Ca₂WO₅(001) slab in C2, no. 5, 5.4 Å thick film by HSEsol => calculated energy band gap 4.76 eV
TaNiB(001) slab in Cmcm, no. 63, 6.1 Å thick film by CHGNet 0.3.0 (machine-learned potential) => E_surf 2.14 J m-2
Sc4Pd2AgIn in R-3m by DFT-PBEsol => ΔEf -0.62 eV/atom
Nb₃Au₂ in I4/mmm, no. 139, Zn replacing Au, 1 out of 10 by r2SCAN+D3(BJ)-ATM+SOC => substitution energy 0.26 eV
MgCdHg₂Se₄ in P3m1, no. 156, neutral Mg vacancy defect, relative to the pure elements, supercell of 32 atoms by MS1 (remark: doubtful: it includes the strain energy of another functional's geometry) => formation energy E_f 4.78 eV
Ta₆W₅Ru(001) slab in Immm, no. 71, 20.3 Å thick film by DFT-r2SCAN (remark: doubtful) => N(E) within ~0.2 eV of EF 0.589 states/eV per atom
TaW(100) slab in P1̄, no. 2, 10.5 Å thick film by DFT-HSE06 (remark: doubtful: it includes the strain energy of another functional's geometry) => E_surf 3.49 J m-2
CdIn4Sb4S in R3m, (11-20) surface, 4.5 Å film by DFT (LDA) (remark: doubtful: it includes the strain energy of another functional's geometry) => E_surf 0.40 J m-2
CsCuS in Cmcm, no. 63, neutral Cu vacancy defect, relative to the pure elements, supercell of 36 atoms by DFT (LDA) (remark: doubtful: it includes the strain energy of another functional's geometry) => formation energy E_f 1.26 eV
In₂Te(010) slab in Cmcm, no. 63, 12.9 Å thick film by MS0 => work function φ 4.43 eV
CsLi3Nb4S12 in Im-3 by DFT-PBEsol => volume 19.4 Å³ per atom
LaAuCuGa₂ in Cmme, no. 67, Li replacing Au, 1 out of 6 by r2SCAN+rVV10 => substitution energy 0.42 eV
CdSnWO₆(100) slab in P4₂nm, no. 102, 7.3 Å thick film by PET-OMAD-S (machine-learned potential) => E_surf 0.90 J m-2
NiB in Cmcm, O substituting for B, 8.33% O by DFT-HSE06 => N(E) within ~0.4 eV of EF 0.219 states/eV per atom
Mn₂CoSi in I4/mmm, no. 139, neutral Co vacancy defect, 32-atom supercell by PBEsol+DMFT => highest long-lived on-site d-electron moment in the paramagnetic (PM) phase 2.955 μB, maximum instantaneous local moment of a d shell 3.249 μB
YPdGa2Al4 in P4/mmm, neutral Y interstitial, 32-atom cell, from the pure elements by MACE-MPA-0 (machine-learned potential) => formation energy E_f 1.82 eV